Computed values

Task: estimate the DFT (r2SCAN) result for BaPdTl (Pbcm).
Answer: crystallographic density D<sub>x</sub> 8.64 g/cm3, formation energy with respect to competing phases 58 meV/atom, cohesion energy 3.27 eV atom⁻¹ and density of states at the Fermi level 0.55 per eV per atom

Task: estimate the r2SCAN+rVV10 result for ordered AgInSe<sub>0.5</sub>S<sub>1.5</sub> (C2).
Answer: formation energy -0.5 eV atom⁻¹

Task: estimate the r2SCAN, without spin-orbit coupling, over all directions result for InAlO<sub>3</sub> (P6<sub>3</sub>/mmc).
Answer: electron band mass 0.30 m0

Task: estimate the r2SCAN+rVV10 result for Ba<sub>7</sub>B<sub>4</sub>S<sub>13</sub> (C2/c).
Answer: crystallographic density D<sub>x</sub> 3.84 g/cm3, formation energy with respect to competing phases -22 meV/atom and cohesion energy 5.13 eV atom⁻¹

Q: What does r2SCAN+rVV10 give for Ca2ScO3 (Immm)?
A: The bulk modulus B<sub>0</sub> is 142 GPa.

Task: estimate the DFT (r2SCAN) result for a (010) slab of KBaGdMo<sub>3</sub>O<sub>12</sub> (C2).
Answer: surface energy 0.5 J m⁻²

Task: estimate the r2SCAN+rVV10 result for SrO<sub>2</sub> (Pnma).
Answer: crystallographic density D<sub>x</sub> 4.46 g/cm3, formation energy with respect to competing phases 28 meV/atom and cohesion energy 4.69 eV atom⁻¹
Experimentally, SrO2 (tetragonal, I4/mmm) has a density of 4.78 g/cm³ (298 K).

Q: What does DFT (r2SCAN) give for MgPt<sub>4</sub>Au (Cmmm)?
A: The calculated band-gap energy is 0.0 eV.

Task: estimate the r2SCAN, without spin-orbit coupling, over all directions result for cubic CdO<sub>2</sub>.
Answer: electron band mass 2.51 m0

Task: estimate the DFT (r2SCAN) result for Ni<sub>7</sub>Cu<sub>3</sub> (C2/m) (remark: 72% if the elements aren't told apart).
Answer: fraction of the Wulff shape covered by the predominant {hkl} family 38 %

Task: estimate the r2SCAN+U result for CaMn<sub>8</sub>O<sub>16</sub> (Pc).
Answer: crystallographic density D<sub>x</sub> 4.51 g/cm3 and formation energy with respect to competing phases 11 meV/atom

Task: estimate the hybrid DFT (HSE06) result for CaSnO3 (Pnma).
Answer: formation energy -2.3 eV atom⁻¹